When MoCs2OF5 (space group I4mm, no. 107) (-2.4% biaxial strain parallel to (001)) is calculated with PBEsol0 (remark: without LO-TO splitting), the highest phonon wavenumber at q = 0 (without LO–TO splitting) is 995 cm-1.
We ran HSE06 on HfCo2Ge2 (space group I4/mmm, no. 139) and found that its lowest zone-centre optic mode frequency (negative when imaginary) is 108.2 cm-1.
We ran evGW0@PBEsol on InGa2Al2N5 (space group R3m) and found that its calculated lowest direct bandgap is 2.077 eV.
When Ca2LiAsO (space group P4/mmm, no. 123) is calculated with PBEsol, the electron effective mass is 0.15 m_e.
We ran LDA on Sr2SeH2 (space group I4/mmm) and found that its calculated band gap is 2.10 eV.
When Ir2YMg2 (space group I4/mmm, no. 139) is calculated with PBEsol, the calculated band gap is 0.00 eV.
When Cu2HgGeSTe2Se (space group Cm) is calculated with PBEsol, the lowest zone-centre optic mode frequency (negative when imaginary) is 30.09 cm-1.
We ran SevenNet-0 (machine-learned potential) on Hf4Cr (space group I4/m) (at 6 GPa) and found that its mean atomic volume is 19.3 Å3/atom.
We ran SG4 on Li2TiCl6 (space group R-3) (remark: doubtful: it includes the strain energy of another functional's geometry) and found that its enthalpy of formation is -1.64 eV per atom.
We ran r2SCAN on Rh3Ru (space group Pm-3m, no. 221) and found that its D_calc is 12.41 g/cm3, its mean nearest-neighbour distance is 2.686 Å, its unit-cell parameter a is 3.799 Å, its Rh–neighbour distance averaged over the 12 closest atoms is 2.686 Å and its Ru–neighbour distance averaged over the 12 closest atoms is 2.686 Å.
When Pb2CdO2I2 (space group C2/m) is calculated with rVV10, the electron effective mass is 0.44 m_e.
We ran HSE06 on GaIn2Cd3P3Se3 (space group Cm, no. 8) (+1.6% biaxial strain parallel to (010)) and found that its calculated band gap is 1.21 eV.
We ran r2SCAN on Mn5S4Se (space group Cm, no. 8) (remark: not the ground state) and found that its total magnetic moment per atom is 2.50 Bohr magnetons per atom.
We ran HSE06 on CoMnYGe2 (space group F222, no. 22) (remark: doubtful: the cell isn't fully relaxed) and found that its density of states within about 0.4 eV of the Fermi energy is 0.266 states/eV per atom, its spin polarization near E_F is -34.52 % and its maximum local spin moment is 4.034 μB.
When zinc(II) selenide (ZnSe) (ε = +1% along [110], all other strain components zero) is calculated with PET-OMat-S (machine-learned potential), the strain energy per atom is 0.705 meV atom⁻¹ and the uniaxial stress (tension positive) is 0.962 GPa.
We ran LDA on Ga3AlSe6 (space group Cm, no. 8) and found that its hole eff. mass (directional harmonic avg.) is 0.398 m_e and its formation energy referenced to the I41md phases of Ga2Se3 and Al2Se3 is 1.066 meV atom⁻¹.